DFT results

At the GAM level, Zr₃Ni₄As₂Sb₂ (I4̄2m) shows a computed bandgap of 0.3 eV.
At the GGA-PBEsol level, a neutral Bi vacancy in Ti3Bi (C2) (32-atom cell, Ti-rich) shows a ΔEf of 1.8 eV.
According to optB86b-vdW, MoMn₂Ga (Fm3̄m) (remark: doubtful: it includes the strain energy of another functional's geometry) has a formation enthalpy of 0.1 eV per atom.
According to PET-OMAD-S+D3(BJ) (machine-learned potential), W2Se3Te (P2/m) (remark: without LO-TO splitting) has an ω_max(Γ) of 300 cm-1.
According to r²SCAN, Sr2Cu3S2O3 (Imm2) has a formation enthalpy of -1.3 eV per atom.
According to GGA-PBEsol, molybdenum incorporated on the magnesium sublattice in Mg₂SiO₄ (Fd3̄m) (on 1 of 16 sublattice sites) has a substitution energy of 5.2 eV.
According to HSE06, a (110) film of Mn2CoZn (about 8 Å thick, with Mg for the outermost Zn) has a net magnetic moment μ of 2.3 μB per atom.
According to MS2, gallium incorporated on the vanadium sublattice in orthorhombic V₂O₅ (Pmmn) (on 1 of 8 sublattice sites) has a cell spin magnetic moment of 2 μB and a largest local spin magnetic moment μ_spin of 1.301 μB.
At the GGA-PBEsol level, the (010) surface of NiSn₂ (Pnma) (8.0 Å thick layer) shows an electronic density of states near the Fermi level (within about 0.2 eV) of 0.605 states/eV per atom.
According to LDA, the (111) surface of CaTl₃ (Pm3̄m) (11.0 Å thick layer) has a vacuum work function of 3.8 eV.
According to HISS, an atomically thin sheet of WMoSSe₃ (P2₁/m) (4 ML) has a computed bandgap of 1.7 eV.
According to GGA-PBEsol, the (100) surface of BaMgY₂O₅ (Immm) (7.5 Å thick layer) has an EA of 1.5 eV.
At the GGA-PBEsol level, SrIrIn₂Ga₂ (Pmma) (remark: without LO-TO splitting) shows an ω_max(Γ) of 317 cm-1.
According to r²SCAN, KNa₂YBr₅Cl (P1) has an enthalpy of mixing ΔH_mix from the R3 end members KNa₂YCl₆ and KNa₂YBr₆ of -1.577 meV per atom.
According to MACE-MPA-0 (machine-learned potential), Mn₅Co₆Si (Immm) has a lowest Γ-point phonon frequency excluding acoustic modes (imaginary reported as negative) of 114.7 cm-1.
At the mBEEF level, a neutral strontium antisite on the calcium site in SrCaGa₄ (F4̄3m) (48 atoms per supercell) (remark: doubtful) shows an electronic density of states near the Fermi level (within about 0.4 eV) of 0.523 states/eV per atom.